r2SCAN predicts that monoclinic Ba2Cu2US5 in C2/m, monoclinic has an average Bader charge of Ba of 1.48 e, an average Bader charge of Cu of 0.46 e, an average Bader charge of U of 2.04 e and an average Bader charge of S of -1.19 e. r2SCAN predicts that orthorhombic WRh3 in Pmmn, orthorhombic has an average Bader charge of W of 1.10 e and an average Bader charge of Rh of -0.37 e. r2SCAN+U predicts that cubic SrNi3Ti4O12 in Im-3, cubic has an average Bader charge of Sr of 1.59 e, an average Bader charge of Ni of 1.35 e, an average Bader charge of Ti of 2.39 e and an average Bader charge of O of -1.27 e. r2SCAN gives tetragonal Sc2Ti2Sb2N in I4/mmm, tetragonal an average Bader charge of Sc of 1.50 e, an average Bader charge of Ti of 1.28 e, an average Bader charge of Sb of -1.81 e and an average Bader charge of N of -1.95 e. r2SCAN predicts that orthorhombic Ru5Rh3 in Pmm2, orthorhombic has an average Bader charge of Ru of 0.06 e and an average Bader charge of Rh of -0.10 e. r2SCAN gives SrPt3Au2 in P6/mmm an average Bader charge of Sr of 1.51 e, an average Bader charge of Pt of -0.34 e and an average Bader charge of Au of -0.25 e. r2SCAN predicts that orthorhombic Mn2Ir in Pnma, orthorhombic has an average Bader charge of Mn of 0.63 e and an average Bader charge of Ir of -1.25 e. r2SCAN gives tetragonal Sc4Mg3Pd in P4/mmm, tetragonal an average Bader charge of Sc of 1.08 e, an average Bader charge of Mg of -0.64 e and an average Bader charge of Pd of -2.40 e. r2SCAN+U predicts that Sr2CrSbO6 in C2/m has an average Bader charge of Sr of 1.63 e, an average Bader charge of Cr of 1.92 e, an average Bader charge of Sb of 3.09 e and an average Bader charge of O of -1.38 e. r2SCAN predicts that trigonal CsTc(SO4)2 in P-3, trigonal has an average Bader charge of Cs of 0.93 e, an average Bader charge of Tc of 1.91 e, an average Bader charge of S of 4.07 e and an average Bader charge of O of -1.37 e. r2SCAN predicts that monoclinic BaCa3Pd in Cm, monoclinic has an average Bader charge of Ba of 0.65 e, an average Bader charge of Ca of 0.81 e and an average Bader charge of Pd of -3.07 e. r2SCAN+rVV10 gives monoclinic La6SnAs2Te3 in C2/m, monoclinic an average Bader charge of La of 1.57 e, an average Bader charge of Sn of -1.78 e, an average Bader charge of As of -1.79 e and an average Bader charge of Te of -1.36 e. r2SCAN+U gives monoclinic K2SrNpO4 in P2/m, monoclinic an average Bader charge of K of 0.81 e, an average Bader charge of Sr of 1.55 e, an average Bader charge of Np of 2.39 e and an average Bader charge of O of -1.39 e. r2SCAN gives hexagonal ScAgAl in P-62m, hexagonal an average Bader charge of Sc of 1.55 e, an average Bader charge of Ag of -2.03 e and an average Bader charge of Al of 0.48 e. r2SCAN predicts that rhombohedral LaNb2Ni9 in R-3m, rhombohedral has an average Bader charge of La of 1.35 e, an average Bader charge of Nb of 1.07 e and an average Bader charge of Ni of -0.39 e. r2SCAN predicts that Y3ScZn8 in R3m has an average Bader charge of Y of 1.46 e, an average Bader charge of Sc of 1.40 e and an average Bader charge of Zn of -0.72 e. r2SCAN+rVV10 predicts that Ta2MoTe2S4 in P3m1 has an average Bader charge of Ta of 1.88 e, an average Bader charge of Mo of 0.61 e, an average Bader charge of Te of -0.26 e and an average Bader charge of S of -0.96 e. r2SCAN gives tetragonal Cu5AgAu4 in P4/mmm, tetragonal an average Bader charge of Cu of 0.31 e, an average Bader charge of Ag of -0.11 e and an average Bader charge of Au of -0.36 e. r2SCAN gives NbMnFe4 in F-43m an average Bader charge of Nb of 0.99 e, an average Bader charge of Mn of 0.38 e and an average Bader charge of Fe of -0.34 e. r2SCAN predicts that tetragonal VRh4CuGa2 in P4/mmm, tetragonal has an average Bader charge of V of 1.28 e, an average Bader charge of Rh of -0.65 e, an average Bader charge of Cu of 0.19 e and an average Bader charge of Ga of 0.56 e. r2SCAN predicts that Ba2AgSi3 in Fddd has an average Bader charge of Ba of 1.24 e, an average Bader charge of Ag of -0.51 e and an average Bader charge of Si of -0.66 e. r2SCAN predicts that orthorhombic VFeSi in Pnma, orthorhombic has an average Bader charge of V of 0.98 e, an average Bader charge of Fe of -0.17 e and an average Bader charge of Si of -0.80 e. r2SCAN predicts that orthorhombic Cr5Al in Cmmm, orthorhombic has an average Bader charge of Cr of -0.09 e and an average Bader charge of Al of 0.46 e. r2SCAN predicts that orthorhombic KIn2F7 in Immm, orthorhombic has an average Bader charge of K of 0.92 e, an average Bader charge of In of 2.23 e and an average Bader charge of F of -0.77 e.